Calculated properties

clean Si(001)-2×1, strained by +3.0% in its plane, neutral Bi atom on Si's site, 2.51 nm² cell / r2SCAN+rVV10 (remark: a bare dimer is flat rather than buckled in some state; includes a rearrangement of the surface; on this stretched face a flat dimer may be lower; the reference has a trapped carrier, so it depends on that one's depth) / mean Bi–host bond length in the fourth atomic layer (under a dimer row) 2.87 angstrom
clean Si(001)-2×1 terminated by a monolayer of Sb, neutral Bi atom on Si's site, surface cell area 2.36 nm² / r2SCAN+rVV10 / mean Bi–host bond length at a layer-3 site between the dimer rows 2.68 angstrom / mean Bi–host bond length in the fourth atomic layer (between the dimer rows) 2.67 angstrom / mean bond length ⟨d(Bi–host)⟩ for Bi at a site in the 6th atomic layer 2.64 angstrom / mean nearest-neighbour Bi–host distance in the ninth atomic layer 2.63 angstrom